DFT results

At the r²SCAN level, ZnRh₄Si₂ (I4/mmm) shows a crystal density of 9.75 g/cc, an energy relative to the most stable decomposition products of 63 meV per atom, an E_coh of 5.36 eV/atom and a DOS at the Fermi level of 0.38 per eV per atom.
At the r²SCAN level, AlPtBa₂ (R3m) shows a crystal density of 5.40 g/cc, an energy relative to the most stable decomposition products of 56 meV per atom, an E_coh of 4.00 eV/atom and a DOS at the Fermi level of 0.89 per eV per atom.
According to r²SCAN, Pt₅Pd₅Nb₂ (C2/m) has a crystal density of 15.26 g/cc, an energy relative to the most stable decomposition products of -7 meV per atom, an E_coh of 5.63 eV/atom and a DOS at the Fermi level of 0.49 per eV per atom.
According to r²SCAN, AlCuTa (Amm2) has a crystal density of 10.47 g/cc, an energy relative to the most stable decomposition products of 36 meV per atom, an E_coh of 5.44 eV/atom and a DOS at the Fermi level of 0.40 per eV per atom.
According to r²SCAN, Sn₂O₃ (P2₁/c) has a crystal density of 6.16 g/cc, an energy relative to the most stable decomposition products of 8 meV per atom and an E_coh of 4.64 eV/atom.
At the GGA-PBEsol level, Hf₆N₅ (C2/m) shows a crystal density of 13.88 g/cc, an energy relative to the most stable decomposition products of 4 meV per atom and a DOS at the Fermi level of 0.35 per eV per atom.
In experiments on GaSr2SbO6 (tetragonal, I4/m), the density is 6.22 g/cm³. According to r²SCAN, GaSr₂SbO₆ (R3̄) has a crystal density of 6.30 g/cc and an E_coh of 5.07 eV/atom.
According to r²SCAN, GaAuTe₂ (Ibam) has a crystal density of 7.10 g/cc, an energy relative to the most stable decomposition products of -15 meV per atom and an E_coh of 3.00 eV/atom.
According to r²SCAN+rVV10, Ir₂Sc₃ (I4/mmm) has a crystal density of 9.21 g/cc, an energy relative to the most stable decomposition products of 60 meV per atom, an E_coh of 6.45 eV/atom and a DOS at the Fermi level of 0.50 per eV per atom.
Measurements on Mn3B2O6 (Pnnm) find a density of 4.09 g/cm³ (jimboite, calculated from cell, X-ray). According to r²SCAN, jimboite (Mn₃B₂O₆) has a crystal density of 4.12 g/cc, an energy relative to the most stable decomposition products of 1 meV per atom and an E_coh of 5.81 eV/atom.
According to r²SCAN, SmCu4Ag (F-43m) has a crystal density of 9.36 g/cc, an energy relative to the most stable decomposition products of -25 meV per atom and a DOS at the Fermi level of 0.48 per eV per atom.
When CdTe (P63mc) is measured, the density is 5.9 g/cm³ (wurtzite, 300 K). When CdTe (F-43m) is measured, the cohesive energy is 96 kcal/mol (four-coordinate structure). At the r²SCAN+rVV10 level, wurtzite CdTe (P6₃mc) shows a crystal density of 5.75 g/cc, an energy relative to the most stable decomposition products of -285 meV per atom and an E_coh of 2.43 eV/atom.
According to r²SCAN, CuPtPd₂ (Cmmm) has a crystal density of 13.73 g/cc, an energy relative to the most stable decomposition products of -7 meV per atom, an E_coh of 4.54 eV/atom and a DOS at the Fermi level of 0.96 per eV per atom.
According to r²SCAN, Rh₂ScCa (P4/mmm) has a crystal density of 6.69 g/cc, an energy relative to the most stable decomposition products of 20 meV per atom, an E_coh of 4.97 eV/atom and a DOS at the Fermi level of 0.34 per eV per atom.
According to r²SCAN, GaRh₃Sr₂ (R3̄m) has a crystal density of 8.02 g/cc, an energy relative to the most stable decomposition products of 3 meV per atom, an E_coh of 4.27 eV/atom and a DOS at the Fermi level of 0.40 per eV per atom.
At the r²SCAN level, ZrHfSeS₅ (Pm) shows a crystal density of 4.78 g/cc, an energy relative to the most stable decomposition products of 18 meV per atom and an E_coh of 5.04 eV/atom.
According to r²SCAN, Sn2Sb2Se5 (P-3m1) has a crystal density of 5.80 g/cc, an energy relative to the most stable decomposition products of 36 meV per atom and an E_coh of 3.02 eV/atom.
According to r²SCAN, IrLaPO (P4/nmm) has a crystal density of 8.99 g/cc, an energy relative to the most stable decomposition products of -56 meV per atom and a DOS at the Fermi level of 0.26 per eV per atom.
According to r²SCAN, PdMg₄Sr (Pmma) has a crystal density of 3.23 g/cc, an energy relative to the most stable decomposition products of 3 meV per atom, an E_coh of 2.44 eV/atom and a DOS at the Fermi level of 0.52 per eV per atom.
According to r²SCAN+U, NiCrO4·H2O (C2/c) has a crystal density of 3.38 g/cc and an energy relative to the most stable decomposition products of -2 meV per atom.
At the r²SCAN+rVV10 level, spinel In₂ZnO₄ (Fd3̄m) shows a crystal density of 6.77 g/cc, an energy relative to the most stable decomposition products of 32 meV per atom and an E_coh of 4.43 eV/atom.
Experimentally, AgSbS2 (C2/c) has a density of 5.25 g/cm³ (miargyrite, specific gravity of mineral). According to r²SCAN+rVV10, α-AgSbS2 (C2/c) has a crystal density of 5.25 g/cc, an energy relative to the most stable decomposition products of -5 meV per atom and an E_coh of 3.27 eV/atom.
According to r²SCAN, NbLa₂KO₆ (C2/m) has a crystal density of 5.32 g/cc, an energy relative to the most stable decomposition products of -32 meV per atom and an E_coh of 6.51 eV/atom.
At the r²SCAN+rVV10 level, Cr₂F₅ (C2/c) shows a crystal density of 3.81 g/cc, an energy relative to the most stable decomposition products of 38 meV per atom and an E_coh of 4.65 eV/atom.